Computed values

Compound & Symmetry & Theory & Remark & Highest Γ-point phonon frequency [1/cm] \\
\hline
CuAl$_{2}$Se$_{3}$Cl & Cm & r²SCAN & without LO-TO splitting & 471 \\
PdCd$_{2}$ & P$\bar{3}$m1 & SevenNet-0 (machine-learned potential) & without LO-TO splitting & 156 \\